Simulation summary

formula & symmetry & theory & result \\
\hline
tetragonal Ti$_2$Nb$_3$C & I4/mmm & r²SCAN & E$_{form}$ -0.13 eV atom⁻¹ \\
AgMg2(PO4)2 & P-1 & r²SCAN & calculated E$_{gap}$ 0.91 eV \\